DFT results

formula	case	method	remark	result
vacuum-separated HfO2 (101) slab containing 8 cation planes and constructed from the non-centrosymmetric orthorhombic structure (space group Pca2_1)	P along [001], double-sided H2O adsorption (1 per face) with 1 H⁺ removed at P+ and re-adsorbed at P−, all per 36 Å² cell	r²SCAN+rVV10	not checked against measurements	interlayer relaxation between cation layers 1 and 2 relative to the bulk (numbered from the positive polar surface) -9.6 %; interlayer relaxation between cation layers 2 and 3 relative to the bulk (numbered from the positive polar surface) 1.3 %; interlayer relaxation between cation layers 3 and 4 relative to the bulk (numbered from the positive polar surface) 0.5 %; interlayer relaxation between cation layers 4 and 5 relative to the bulk (numbered from the positive polar surface) -0.2 %; interlayer relaxation between cation layers 5 and 6 relative to the bulk (numbered from the positive polar surface) -1.0 %; interlayer relaxation between cation layers 6 and 7 relative to the bulk (numbered from the positive polar surface) 2.2 %
free-standing (-111) slab of monoclinic (P21/c) ZrO2 with 5 cation layers	HCl uptake: 3 per 44 Å² per face	r²SCAN+rVV10	not checked against measurements	bulk-referenced out-of-plane strain between cation planes 1 and 2 (labeled from the surface, two-face average) 0.3 %; bulk-referenced out-of-plane strain between cation planes 2 and 3 (labeled from the surface, two-face average) 0.5 %
a free-standing (100) film of 8 cation layers cut from polar orthorhombic (Pca21) Hf0.5Zr0.5O2	polar axis c, Hf and Zr in alternate planes, bare	r²SCAN+rVV10	this method missed its lab check	interlayer relaxation between cation layers 1 and 2 relative to the bulk (numbered from the positive polar surface) 1.1 %; interlayer relaxation between cation layers 2 and 3 relative to the bulk (numbered from the positive polar surface) 0.7 %; interlayer relaxation between cation layers 3 and 4 relative to the bulk (numbered from the positive polar surface) 0.3 %; interlayer relaxation between cation layers 4 and 5 relative to the bulk (numbered from the positive polar surface) 0.2 %; interlayer relaxation between cation layers 5 and 6 relative to the bulk (numbered from the positive polar surface) 0.3 %; interlayer relaxation between cation layers 6 and 7 relative to the bulk (numbered from the positive polar surface) 0.8 %